Calculated properties

Si, Nb interstitial defect, charge 0, spin 1/2, about C3v symmetry, nucleus: Si with 4 Si at 2.31 to 2.35 Å, 4.84 Å from the atom with the most spin by HSE06 (remark: sensitive to the k-mesh; the isotropic part lacks core polarization) -> eigenvalue of A(²⁹Si) closest to zero -48.3 MHz, intermediate-magnitude principal value of the ²⁹Si hyperfine tensor -48.3 MHz, ²⁹Si principal hyperfine coupling constant of largest magnitude -62.5 MHz
4H-SiC [P63mc], N on C's site next to P on C's site, 4H polytype, charge +1, spin 1/2, on the hexagonal site of C and the hexagonal site of C, about C1 symmetry, nucleus: Si with 4 C at 1.87 to 1.89 Å, 2.76 Å from the atom with the most spin by HSE06 (remark: sensitive to the k-mesh; the isotropic part lacks core polarization) -> eigenvalue of A(²⁹Si) closest to zero -27.1 MHz, intermediate-magnitude principal value of the ²⁹Si hyperfine tensor -27.3 MHz, ²⁹Si principal hyperfine coupling constant of largest magnitude -30.5 MHz